Computed values

| Compound | Space group | Case | Theory | ⁶⁷Zn electric quadrupole coupling e²qQ/h [MHz] | N↑ − N↓ in the atom's Voronoi cell [electrons] |
|---|---|---|---|---|---|
| wurtzite ZnO | - | C_{O}, charge -1, spin 1/2, about C1 symmetry, nucleus: Zn with 1 C at 1.95 Å and 3 O at 1.99 to 2.03 Å, 1.95 Å from the atom with the most spin | DD-PBE0 on HSE06 geometries | -19.7 | 0.050 |
| InGaZnO₄ | P2/m | Si_{Ga}-N_{O} complex, Ga and Zn ordered in rows, charge +1, spin 1/2, on the O site with 2 Ga and 2 Zn at a mean 2.03 Å, about C1 symmetry, nucleus: Zn with 3 O at 1.97 to 2.00 Å and 1 N at 2.04 Å, 2.04 Å from the atom with the most spin | r²SCAN on HSE06 geometries | -7.37 | 0.004 |